DFT results

At the r2SCAN+rVV10 level, Sc4GeCl6 (Pbam) shows a ħω_p of 1.80 eV, a Fermi velocity vF (rms) of 2.94 ×10⁵ m/s, a bulk resistivity × electron mean free path of 47.6 ×10⁻¹⁶ Ω m², a minimum plasma frequency of 0.45 eV, a maximum plasma energy ħω_p of 3.05 eV and a product of resistivity and electron mean free path along the most favourable axis of 16.9 ×10⁻¹⁶ Ω m².
At the r²SCAN level, Ba2PtIn3 (Cm, no. 8) shows a ħω_p of 2.53 eV, a Fermi velocity vF (rms) of 5.03 ×10⁵ m/s, a bulk resistivity × electron mean free path of 42.3 ×10⁻¹⁶ Ω m², a minimum plasma frequency of 1.62 eV, a maximum plasma energy ħω_p of 3.04 eV and a product of resistivity and electron mean free path along the most favourable axis of 26.5 ×10⁻¹⁶ Ω m².
According to r2SCAN+rVV10, Bi3Te (Pmmn) has a ħω_p of 8.92 eV, a Fermi velocity vF (rms) of 12.0 ×10⁵ m/s, a bulk resistivity × electron mean free path of 7.88 ×10⁻¹⁶ Ω m², a minimum plasma frequency of 8.28 eV, a maximum plasma energy ħω_p of 9.24 eV and a product of resistivity and electron mean free path along the most favourable axis of 7.42 ×10⁻¹⁶ Ω m².
At the r²SCAN level, Ta3Si (I-4, no. 82) shows a ħω_p of 1.78 eV, a Fermi velocity vF (rms) of 2.05 ×10⁵ m/s, a bulk resistivity × electron mean free path of 33.8 ×10⁻¹⁶ Ω m², a minimum plasma frequency of 1.51 eV, a maximum plasma energy ħω_p of 1.90 eV and a product of resistivity and electron mean free path along the most favourable axis of 30.1 ×10⁻¹⁶ Ω m².